Ca2IrN2 (I4/mmm) was studied in DFT (r2SCAN), where its K0 equals 92 GPa.
Within DD-RSH-CAM with spin-orbit coupling, In₂Te₂Se (Cc) is found to have a calculated difference between the lowest direct and fundamental band gaps (E_dir − Eg) in DD-RSH-CAM of 0.00 eV.